Crystal; Space group; Theory; Result
C18H17NO; P-1, #2; r2SCAN+rVV10 shifted to the HSE06 gap; "index of refraction at 589 nm for light polarized 40° from the c-axis 1.72; n (λ = 589 nm, E at 46° to b) 1.87; refractive index at 589 nm in a direction 43° from the a axis 1.94"
NaNbF5; C2/c; r2SCAN shifted to the HSE06 gap; "refractive index at 589 nm for light polarized along b 1.49; refractive index at 589 nm normal to the bc plane 1.51; refractive index at 589 nm for light polarized along c 2.28"
LaPb2TlS4; P2/m, #10; r2SCAN shifted to the HSE06 gap + spin-orbit coupling; "index of refraction at 589 nm for light polarized 51° from the c-axis 3.70; refractive index at 589 nm for light polarized along b 3.71; refractive index at 589 nm in a direction 32° from the a axis 3.82"
Cs2CuC2O6; Fdd2, #43; r2SCAN shifted to the HSE06 gap; "RI at 589 nm (along a) 1.60; refractive index at 589 nm for light polarized along b 1.77; refractive index at 589 nm for light polarized along c 1.64"